First-principles data

Compound, Case, Theory, Remark, Quadrupole coupling C_Q of ¹⁷O [MHz], Field-gradient asymmetry η
a-GaZnO (Ga:Zn = 2:1), "O atom (bonded to 2 Ga and 1 Zn; 2.93 Å from the defect) at an O vacancy holding one H (charge -1; as H on metal; the missing O was bonded to 2 Ga and 2 Zn; nearest metals Ga at 1.6 Å, Ga at 2.1 Å, Zn at 2.4 Å, Zn at 3.3 Å and Zn at 3.4 Å)", DFT-r2SCAN, such values missed their lab check; a learned potential made the glass; metals trap two of the electrons; includes a lasting rearrangement of the glass, 5.53, 0.18